Computed values

Crystal & Symmetry & Case & Method & Remark & Shortest Mn–S bond length, q = +2 [Å] & Shortest Mn–S bond length, q = +1 [Å] & Shortest Mn–S bond length, q = 0 [Å] & Shortest Mn–S bond length, q = -1 [Å] \\
\hline
2H-molybdenum disulfide & P6_3/mmc, no. 194 & Mn_i center & DD-RSH-CAM & this charge state isn't settled & 2.48 & 2.49 & 2.48 & 2.48 \\